DFT results

1. Co6RhPt in P-6m2: r2SCAN theoretical energy gap including spin-orbit interaction 0.00 eV
2. AuSn2As3 in Cc, monoclinic: HSE06 theoretical energy gap including spin-orbit interaction 0.00 eV
3. LaAcCuS4 in P21/m: HSE06 theoretical energy gap including spin-orbit interaction 0.00 eV
4. Ta2VSi2 in P4/mbm: r2SCAN theoretical energy gap including spin-orbit interaction 0.00 eV
5. BaCaSn3 in P42/mmc, tetragonal: r2SCAN theoretical energy gap including spin-orbit interaction 0.00 eV
6. TaB2 in I41/amd: r2SCAN theoretical energy gap including spin-orbit interaction 0.00 eV; vs experiment: TaB2 (P6/mmm): band gap = 0 eV (metallic, no gap)
7. Sc2Au in P-62m: r2SCAN theoretical energy gap including spin-orbit interaction 0.00 eV
8. Mg3Ir2P2 in Cmcm, orthorhombic: r2SCAN theoretical energy gap including spin-orbit interaction 0.00 eV
9. BaSrAu2 in Amm2, orthorhombic: r2SCAN theoretical energy gap including spin-orbit interaction 0.00 eV
10. Ag2Pd3Te8 in C2/m, monoclinic: HSE06 theoretical energy gap including spin-orbit interaction 0.00 eV
11. YNb2Ir2 in I4/mmm, tetragonal: r2SCAN theoretical energy gap including spin-orbit interaction 0.00 eV
12. HfFe4Al in F-43m, cubic: r2SCAN theoretical energy gap including spin-orbit interaction 0.00 eV
13. PdAg2Au8 in C2/m, monoclinic: r2SCAN theoretical energy gap including spin-orbit interaction 0.00 eV
14. Y2MgSnC in P4/mmm, tetragonal: HSE06 theoretical energy gap including spin-orbit interaction 0.00 eV
15. Nb5SnGe2 in I4/mcm, tetragonal: r2SCAN theoretical energy gap including spin-orbit interaction 0.00 eV
16. WFe2Ni6 in C2/m, monoclinic: r2SCAN theoretical energy gap including spin-orbit interaction 0.00 eV